Simulation summary

## Pb2SSe, 2D sheet, -1.5% biaxial strain in its plane
PBE0@PBE results
remark: doubtful
ionization potential: 4.69 eV

## monoclinic TiW3 (C2/m, #12), +2% uniaxial strain along [010]
DFT-r2SCAN results
volume: 16.0 Å³ per atom

## cubic CoW3 (Fm-3m, #225)
DFT (LDA) results
energy of formation: 0.23 eV per atom

## trigonal LaYO3 (P-3m1, #164), -1.6% biaxial strain in the (0001) plane
DFT (LDA) results
remark: doubtful
mean electron mass: 1.09 electron masses